Computed values

CsNaRuCl6 in C2 by HSE06 hybrid DFT → calculated direct band gap 1.89 eV
CrCl2 in P2_1/c by HSE06 hybrid DFT → calculated direct band gap 3.63 eV
Ba20Ru11IrO48 in Pm by r2SCAN meta-GGA → calculated direct band gap 0.31 eV, calculated band gap with SOC 0.30 eV
C12H8Cl2N4Pd in P2_1/c by HSE06 hybrid DFT → calculated direct band gap 2.89 eV, calculated band gap with SOC 2.86 eV
CsLaSiO4 in P2_1/m by HSE06 hybrid DFT → calculated direct band gap 6.27 eV, calculated band gap with SOC 6.25 eV
Na2Cr3Cl8 in C2/m by r2SCAN+U+rVV10 → calculated direct band gap 1.57 eV
C10H14Cu2N4O8 in P-1 by HSE06 hybrid DFT → calculated direct band gap 4.13 eV
CsAgFeCl6 in C2 by HSE06 hybrid DFT → calculated direct band gap 1.62 eV